DFT results

When La₂WO₅(O₂) (P-1) is calculated with r2SCAN+rVV10, the net moment is 0.00 μB/atom.
When Li₃CoMnAlMo₂O₈ (C222) is calculated with r2SCAN+U, the net moment is 0.00 μB/atom.
When SiB₅C (Cm) is calculated with r2SCANh, the net moment is 0.00 μB/atom.
When Cr₆Co₃NiSi₂C₂ (Pmm2) is calculated with r2SCAN, the net moment is 0.34 μB/atom.
We ran r2SCAN+rVV10 on CuCdSi₃As₅ (C222₁) and found that its net moment is 0.00 μB/atom.
When bismuth indium oxide (BiInO₃) (Pna2₁) is calculated with r2SCANh, the net moment is 0.00 μB/atom.
When ruthenium silver germanide (Ru₂AgGe) (P6₃/mmc) is calculated with r2SCAN (remark: the magnetic order is undecided), the net moment is 0.16 μB/atom.
We ran r2SCAN on silver scandium oxide (Ag₃ScO₃) (P-3m1) and found that its net moment is 0.00 μB/atom.
We ran r2SCAN+rVV10 on Hf₂TeO₆ (P2₁/c) and found that its net moment is 0.00 μB/atom.
We ran r2SCAN on copper gallium oxide (CuGa₃O₆) (Pna2₁) and found that its net moment is 0.00 μB/atom.
We ran r2SCAN on sodium iron aluminum hydride (NaFe₂Al₂H₁₂) (P-4m2) and found that its net moment is 0.18 μB/atom.
When the Zr-Fe compound ZrFe₃ (R3m) is calculated with r2SCAN, the net moment is 1.56 μB/atom.
We ran r2SCAN+rVV10 on gallium chromium molybdenum telluride (GaCrMoTe₄) (P3m1) (remark: the magnetic order is undecided) and found that its net moment is 0.14 μB/atom.
We ran r2SCAN on the Mn-Pd compound Mn₃Pd₅ (Cmmm) and found that its net moment is 0.53 μB/atom.
We ran r2SCAN+rVV10 on C12N (R-3) and found that its net moment is 0.00 μB/atom.
When yttrium platinum selenide (Y₂PtSe₄) (P4₂/n) is calculated with r2SCAN+rVV10, the net moment is 0.00 μB/atom.
When radium tin tungsten oxide (RaSnWO₆) (P4₁) is calculated with r2SCAN, the net moment is 0.00 μB/atom.
When GaTi2SiN5 (P4/nmm) is calculated with r2SCAN, the net moment is 0.00 μB/atom.
We ran r2SCAN+rVV10 on YCoGaTe5 (P1) and found that its net moment is 0.00 μB/atom.
We ran r2SCAN on SrSn2O5 (P212121) and found that its net moment is 0.00 μB/atom.
We ran r2SCAN on vanadium iron boride (V₂FeB₂) (P4/mbm) and found that its net moment is 0.00 μB/atom.
We ran r2SCAN+rVV10 on lanthanum zinc nickel sulfide (La₂ZnNiS₆) (Pmc2₁) and found that its net moment is 0.00 μB/atom.
We ran r2SCAN on the W-Rh-Zn compound W₂RhZn (P4/mmm) and found that its net moment is 0.00 μB/atom.
We ran r2SCAN on Cs₃Mn₃GaAsF₉ (C222) and found that its net moment is 0.00 μB/atom.